* Bi2SnBa in Cmcm: r2SCAN+rVV10 bulk elastic modulus 39 GPa
* LiBa2B5O10 in P21/m: DFT (r2SCAN) bulk elastic modulus 77 GPa
* SnGa2Sc5 in I4/mcm: DFT (r2SCAN) bulk elastic modulus 76 GPa
* MnK6Se4 in P6_3mc: r2SCAN+rVV10 bulk elastic modulus 22 GPa
* CsVO5Se in P2_1: DFT (r2SCAN) bulk elastic modulus 28 GPa
* alpha-Zn3BO7P: DFT (r2SCAN) bulk elastic modulus 104 GPa
* pseudocubic Si3P4 in P-43m: DFT (r2SCAN) bulk elastic modulus 78 GPa
* Mo6Zn7O24 in P-1: r2SCAN+U bulk elastic modulus 49 GPa
* Zn3AuPdNiZr3 in P-6: DFT (r2SCAN) bulk elastic modulus 140 GPa
* Zn2Ag4Y in I4/mmm: DFT (r2SCAN) bulk elastic modulus 96 GPa
* C12H14N2S6 in P-1: r2SCAN+rVV10 bulk elastic modulus 12 GPa
* NiMn4O8 in C2/m: r2SCAN+U bulk elastic modulus 99 GPa
* Na2Lu2B2TeO10 in P21/c: DFT (r2SCAN) bulk elastic modulus 115 GPa
* Al3MoY2 in R-3m: DFT (r2SCAN) bulk elastic modulus 96 GPa
* SnZn6Ca2 in P-3m1: DFT (r2SCAN) bulk elastic modulus 59 GPa
* CoVGe in Pnma: DFT (r2SCAN) bulk elastic modulus 163 GPa